Calculated properties

[r2SCAN molecular dynamics] HCl-modified H-Si(111) (originally one H on each top Si, 3.5 HCl/nm² added), recoil ejection of SiH3 from the surface, single trajectory, recoil energy 3.985 eV, whole SiH3 group kicked along the outward surface normal, 1 Si–Si bond to the surface, group's Si atom 0.89 Å below the topmost atom, 1.15 nm² cell, 0 K: vertical displacement of SiH3 at 10.48 fs = 0.50 angstrom, vertical displacement of SiH3 at 23.16 fs = 1.02 angstrom, vertical displacement of SiH3 at 38.56 fs = 1.52 angstrom, vertical displacement of SiH3 at 60.56 fs = 2.03 angstrom, vertical displacement of SiH3 at 91.36 fs = 2.51 angstrom